DFT results

| formula | case | theory | remark | result |
|---|---|---|---|---|
| CHCC(C)CHCHC(a) → CCHCHC(C)CC(a) + H(a) on the Ir(211) facet | - | RPBE//rev-vdW-DF2 | not checked against measurements | reaction energy (each species adsorbed separately) 0.11 eV |
| pristine Co(0001) | reaction H2 → H* + H*, surface cell area 0.84 nm² | optB88-vdW//r²SCAN+rVV10 | not checked against measurements | reaction energy (from the separated reactants to the adsorbed products) -0.89 eV |
| W(110) with 3.5 Cl/nm² on the terrace | etch step *WOCl + *Cl → WOCl2(g) (the W is an adatom, and takes Cl from the terrace), 1.13 nm² supercell | RPBE//r²SCAN+rVV10 | not checked against measurements; the open-shell product is less sure | reaction energy (to the separated products) 4.22 eV; desorption energy of the gaseous product 3.37 eV; desorption energy of the gaseous product (from its lowest adsorbed form found) 3.70 eV |
| Rh(111) with 1.0 Cl/nm² on the terrace | etch step *RhCl + *Cl → RhCl2(g) (the Rh is an adatom, and takes Cl from the terrace), 0.99 nm² supercell | rev-vdW-DF2//r²SCAN+rVV10 | not checked against measurements; its electronic state is in doubt; r2SCAN+rVV10's magnetism here may be an artefact; the open-shell product is less sure | reaction energy (to the separated products) 4.19 eV; desorption energy of the gaseous product 4.36 eV |